First-principles data

[r²SCAN] TaP (space group I41md, No. 109), freestanding (001) thin film (t = 1.14 nm), 8-atomic-layer slab, asymmetric termination, ordered F adsorption on the Ta-terminated top side at a coverage of 9 × 10¹⁴ atoms/cm²: height of F above the film's highest atom = 1.43 Å, shortest distance from adsorbed F to Ta = 2.20 Å
[r²SCAN] CuAl2 (space group I4/mcm, No. 140), freestanding (110) thin film (t = 3.11 nm), ordered fluorine adsorption at 4.9 atoms/nm² on the upper face of a slab of 29 atomic planes, each side ending in Al initially 1.35 Å from the Al plane beneath: height of F above the film's highest atom = 1.11 Å, shortest distance from adsorbed F to Al = 1.85 Å